A Ga atom (bonded to 4 O; to 5 O without the defect; 2.24 Å from the defect) at an O vacancy holding one H (charge -1; as H on metal; the missing O was bonded to 1 Ga and 3 Zn; nearest metals Zn at 2.0 Å, Ga at 2.2 Å, Zn at 2.5 Å, Zn at 2.5 Å and Zn at 2.7 Å) in reduced-density amorphous InGaZnO4 (ρ = 5.53 g cm⁻³) was studied in LAK on r2SCAN geometries (remark: such values missed their lab check; a learned potential made the glass; it may ionize in a larger cell; metals trap two of the electrons, and in HSE06 such forms are almost never as stable as charge +1), where its ⁷¹Ga quadrupolar coupling constant C_Q equals 42.8 MHz.